Ca3BN3 [P4/mmm], gap: HSE06, wavelength: 589, thickness: 500 by r2SCAN with independent particles and HSE06's gap, at long wavelengths => zero-frequency IPA refractive index n(0) 2.20, IPA birefringence Δn(0) in the static limit 0.415